According to DFT-PBE, tetragonal PbSrTi2O6 (space group P4mm) has a lattice constant a of 3.928 Å, a density of 6.398 g/cm³ and a mean distance to the nearest neighbour of 2.048 Å.
At the DFT-PBEsol level, CsKPtF6 (space group F-43m) (+1% uniaxial strain along [111]) shows a lattice constant a of 8.715 Å, a density of 4.829 g/cm³, a mean distance to the nearest neighbour of 2.201 Å, a shortest distance from F to its first shell of neighbours of 1.952 Å, a longest distance from F to its first shell of neighbours of 1.952 Å and a mean transverse strain of -0.334 %.